DFT results

## TaWMo2S8 (space group Pm, No. 6), neutral sulfur-site vacancy (site 4 of 8), supercell of 24 atoms
optB88-vdW results
average DOS within approximately ±0.4 eV of the Fermi level: 0.318 states/eV per atom

## Ba2PtZn3Ga4 (space group P-4m2, No. 115), silver-for-platinum substitution, substitution level 1/4
PBEsol results
average DOS within approximately ±0.4 eV of the Fermi level: 0.510 states/eV per atom

## Y6ZnTe3S2 (space group C2/m, No. 12), chlorine-for-sulfur substitution, substitution level 1/6
r2SCAN+SOC results
average DOS within approximately ±0.4 eV of the Fermi level: 0.400 states/eV per atom

## titanium trialuminide (space group I4/mmm, No. 139), platinum-for-aluminum substitution (site 4 of 5), doped with 4.17% platinum
mBEEF results
average DOS within approximately ±0.4 eV of the Fermi level: 0.443 states/eV per atom

## Pd5Te (space group C2/m, No. 12)
HSE06 results
average DOS within approximately ±0.4 eV of the Fermi level: 0.390 states/eV per atom

## CoNiAs (space group P-62m, No. 189), neutral cobalt-site vacancy, supercell of 27 atoms
HSE06 results
average DOS within approximately ±0.4 eV of the Fermi level: 0.271 states/eV per atom

## La2Rh4ZnGe3 (space group P-4m2, No. 115), neutral rhodium-on-germanium antisite defect (4-fold site), supercell of 30 atoms
PBEsol results
average DOS within approximately ±0.4 eV of the Fermi level: 0.573 states/eV per atom

## SrCd2Ge2 (space group I4/mmm, No. 139), neutral cadmium-on-germanium antisite defect, supercell of 25 atoms
PBEsol results
average DOS within approximately ±0.4 eV of the Fermi level: 0.313 states/eV per atom

## WAl12 (space group Im-3), Cd substituting for Al, 1 in 24
HSEsol+SOC results
average DOS within approximately ±0.4 eV of the Fermi level: 0.300 states/eV per atom

## HfTi2Ni2Si3 (space group Pm, No. 6)
BEEF-vdW results
average DOS within approximately ±0.4 eV of the Fermi level: 0.832 states/eV per atom

## CoPd3Se6 (space group R-3, No. 148)
rVV10 results
average DOS within approximately ±0.4 eV of the Fermi level: 0.561 states/eV per atom

## La6As3TeSe2 (space group P-1), S substituting for Se, 1 in 6
r2SCAN+D4 results
average DOS within approximately ±0.4 eV of the Fermi level: 0.407 states/eV per atom

## NbMo2CrC2 (space group P3m1, No. 156), titanium-for-niobium substitution, substitution level 1/4
r2SCAN results
remark: doubtful: the average over energy may be far from the value at the Fermi level itself, and can even change the other way
average DOS within approximately ±0.4 eV of the Fermi level: 0.544 states/eV per atom

## Fe8Co7Ni (space group Fmmm, No. 69), iridium-for-cobalt substitution (site 1 of 4), substitution level 1/14
PBEsol results
average DOS within approximately ±0.4 eV of the Fermi level: 0.954 states/eV per atom
spin polarization near the Fermi level: -63.37 %
total spin moment ms of the cell: 68.47 μB
max. atomic spin moment ms: 2.767 μB

## Y2PtSi3 (space group Fmmm)
HSE06 results
average DOS within approximately ±0.4 eV of the Fermi level: 0.297 states/eV per atom

## Ga6N5Sb (space group Pm, No. 6), neutral nitrogen-site vacancy (site 5 of 5), supercell of 24 atoms
rev-vdW-DF2 results
average DOS within approximately ±0.4 eV of the Fermi level: 0.095 states/eV per atom